Calculated properties

Al vacancy in the (311) surface of fcc Al, ideal cut by RPBE (remark: not checked against measurements) => bulk-referenced formation energy 0.18 eV
an O vacancy near the interface of amorphous HfO2 on amorphous InGa3Zn2O8, 3.4 Å into the amorphous HfO2 from interface 1, at a site bonded to 4 Hf, Fermi level at the VBM of amorphous InGa3Zn2O8, against O2 molecules by DFT-r2SCAN (remark: one site in one model; not converged with the cell's size; a lower structure may be missing; not checked against measurements) => E$_{f}$ (q = +2) -1.79 eV
atomic H adsorbed on Al/Sc-terminated Al3Sc(111) precovered with 10.3 H per nm², 1.16 nm² cell by RPBE//rev-vdW-DF2 (remark: the same calculation in rev-vdW-DF2 missed its lab check on clean surfaces) => formation energy E$_{f}$ with respect to gaseous H$_{2}$ 0.07 eV, change in E$_{ads}$ with respect to the pristine surface (positive = less strongly bound) 0.37 eV
(N$_{2}$)_i in a-GaZnO (Ga:Zn = 2:1), at a site beside a void where it rests at charge 0 as an N2 molecule, with N bonded to Zn at 2.32 Å, and N bonded to Zn at 2.35 Å, Zn at 2.45 Å, Fermi level at the conduction band minimum, against N2 gas by DFT-r2SCAN (remark: a learned potential made the glass; not checked against measurements; without dispersion; one site in one model; includes a lasting rearrangement of the glass) => E$_{f}$ (q = 0) 0.80 eV
fluorine interstitial (F_i) in a-In-Ga-Zn-O with In:Ga:Zn = 10:1:1, at a site where it rests at charge -1 as a fluoride ion, with F bonded to In at 2.19 Å, In at 2.28 Å, In at 2.32 Å, Fermi level at the conduction band minimum, against ½F2 by HSE06 (relaxed in HSE06) (remark: a learned potential made the glass; not checked against measurements; one site in one model) => E$_{f}$ (q = -1) -2.33 eV
Mo((CH3)3CN)(N(CH3)2)2 adsorbed on Si-terminated tetragonal MoSi2(112) by optB88-vdW//rev-vdW-DF2 (remark: the same calculation in rev-vdW-DF2 missed its lab check) => reaction energy to form it from solid molybdenum and gaseous CH$_{4}$, NH$_{3}$ and H$_{2}$ 3.62 eV
one added water molecule (whole or as two hydroxyls) in amorphous In-Ga-Zn oxide (In:Ga:Zn = 1:1:2), at a site beside a void where it rests at charge 0 as two hydroxyls, with O bonded to Ga at 1.87 Å, Zn at 2.03 Å, and O bonded to Zn at 2.04 Å, Zn at 2.19 Å, In at 2.19 Å, Fermi level at the conduction band minimum, against water vapour by DFT-r2SCAN (remark: a learned potential made the glass; not checked against measurements, and a related check on crystals missed; without dispersion; one site in one model; includes a lasting rearrangement of the glass) => E$_{f}$ (q = 0) -1.02 eV
Cl on O's site in amorphous InGaZnO4 of low density (5.53 g/cm³), at an O site originally bonded to Ga at 1.86 Å, Zn at 1.96 Å, In at 2.11 Å, Fermi level at the conduction band minimum, against ½Cl2 and ½O2 by DFT-r2SCAN (remark: a learned potential made the glass; not checked against measurements; one site in one model; in a larger cell the conduction band may take its electrons) => E$_{f}$ (q = -1) 1.73 eV
CH$_{3}$C(C)C on Ru(10$\bar{1}$5) by optB88-vdW//rev-vdW-DF2 (remark: the same calculation in rev-vdW-DF2 missed its lab check) => formation energy referenced to gas-phase CH$_{4}$ and H$_{2}$ 3.48 eV
one Cl atom replacing one O atom in a-In$_{2}$O$_{3}$, at an O site originally bonded to In at 2.12 Å, In at 2.15 Å, In at 2.17 Å, In at 2.47 Å, Fermi level at the conduction band minimum, against ½Cl2 and ½O2 by HISS (remark: a learned potential made the glass; not checked against measurements; one site in one model) => E$_{f}$ (q = +1) 1.44 eV
substitutional F on the O site in amorphous In-Ga-O (In:Ga = 2:1), at an O site originally bonded to In at 2.16 Å, In at 2.17 Å, In at 2.25 Å, In at 2.30 Å, Fermi level at the conduction band minimum, against ½F2 and ½O2 by HSE06 (relaxed in HSE06) (remark: a learned potential made the glass; not checked against measurements; one site in one model; may include the glass's own relaxation) => E$_{f}$ (q = +1) -1.24 eV
BHOC(CF$_{3}$)(CHC(CF$_{3}$)(O)) on Rh(111) by optB88-vdW//rev-vdW-DF2 (remark: the same calculation in rev-vdW-DF2 missed its lab check) => E$_{f}$ vs. BH$_{3}$(g), H$_{2}$O(g), CH$_{4}$(g), HF(g) and H$_{2}$(g) 5.52 eV
CCHOH on Ir(111) by r2SCAN+rVV10//rev-vdW-DF2 (remark: the same calculation in rev-vdW-DF2 missed its lab check) => E$_{form}$ (ref. CH$_{4}$(g), H$_{2}$O(g), H$_{2}$(g)) 1.99 eV
cyclo[CCCHCHCHCH] adsorbed on Si-terminated Mo3Si(110) by RPBE//rev-vdW-DF2 (remark: the same calculation in rev-vdW-DF2 missed its lab check) => formation energy referenced to gas-phase CH$_{4}$ and H$_{2}$ 8.15 eV
N on O's site in amorphous In-Ga-Zn oxide (In:Ga:Zn = 4:2:3), at an O site originally bonded to Zn at 1.94 Å, In at 2.12 Å, In at 2.24 Å, In at 2.28 Å, Fermi level at the conduction band minimum, against ½N2 and ½O2 by DD-PBE0 (remark: a learned potential made the glass; not checked against measurements, and a related check on crystals missed; one site in one model) => E$_{f}$ (q = +1) 5.84 eV, E$_{f}$ (q = -1) 3.50 eV
cyclo[C(CH3)(SiCl2)CHCHCHCH] adsorbed on Sc/Si-terminated ScSi(010) (axes c < a < b) by rev-vdW-DF2 (remark: this method missed its lab check; some starts fell apart, so it may be short-lived) => formation energy w.r.t. CH$_{4}$(g) + SiH$_{4}$(g) + HCl(g) + H$_{2}$(g) 2.47 eV